Formula & Symmetry & Case & Functional & Remark & Result \\
\hline
cubic PdFe3(110) surface & #225 & 4.1-Å-thick slab & PBEsol & - & work function Φ 4.75 eV \\
hexagonal WMoS4 & #187 & neutral Mo_i, -3% biaxial strain in the (0001) plane, 24-atom supercell & PBE & doubtful & net spin magnetization integrated over the cell 0.362 μ_B; maximum spin magnetic moment on a single atom 0.223 μ_B \\
Ga6PAs5 & P3m1 & Be substituting for Ga (site 4 of 6), 1 in 18 & PBE & - & computed ε(lowest unoccupied) − ε(highest occupied) 0.000 eV \\
beta-trigermanium tetranitride & - & neutral V_N (site 2 of 2), 28-atom simulation cell & r2SCAN+D3(BJ) & doubtful: the moment doesn't fit the electron count, so bands are partly filled on this k-mesh & computed largest spacing between adjacent energy levels near the Fermi level 0.454 eV; computed ε(lowest unoccupied) − ε(highest occupied) 0.000 eV \\
zinc-blende CdTe & F-43m & (110) surface, 4.5 Å film & PBEsol & doubtful: it includes the strain energy of another functional's geometry & E_surf 0.24 J/m2 \\
tetragonal SiGe3 & #115 & - & LDA & - & G_Hill 58.85 GPa; modulus of elasticity (Hill average) 141.6 GPa; alloy formation energy referenced to the Fd-3m phases of silicon and germanium 11.52 meV per atom; isotropic Poisson ratio (VRH) 0.203; longitudinal wave speed c_L in a polycrystal 5.724 km s⁻¹; v_t (polycrystal) 3.495 km s⁻¹ \\
ilmenite cadmium metastannate & - & neutral O_i, 40-atom simulation cell & LDA & - & greatest distance moved by any host atom 0.721 Å \\
hexagonal NbW2MoS8 & #187 & neutral W_i, vs. pure elements, 36 atoms/cell & vdW-DF & doubtful: it includes the strain energy of another functional's geometry & E_form 3.85 eV \\
orthorhombic HfTa2C3(010) surface & #71 & 4.5-Å-thick slab & r2SCAN & - & E_surf 1.94 J/m2 \\
tetragonal Cs2Pb2IBr5 & #139 & - & HSE06 & - & computed band gap 2.16 eV \\
zinc-blende SiGe & F-43m & - & GFN1-xTB (tight binding) & - & volume per atom 23.1 Å3/atom \\
cubic PaS2 & #225 & - & LDA & - & net magnetic moment μ 0.29 μ_B/atom \\
tetragonal Sc2Ni2In & #127 & neutral Sc_In, vs. pure elements, 30 atoms/cell & PET-OMat-S (machine-learned potential) & - & E_form 0.40 eV \\
rhombohedral PtCuAl4 & #166 & neutral Pt_Al (10-fold site), 24-atom simulation cell & r2SCAN & - & N(E) within ~0.4 eV of E_F 0.341 states/eV per atom \\
Al2SiO5 & Pnnm & Ge substituting for Al (6-fold site), 1 in 8 & PBEsol & - & ΔE_sub 5.63 eV \\
PbSiAs2 & R3m & - & PBE+D3(BJ) & - & E_form 0.15 eV atom⁻¹ \\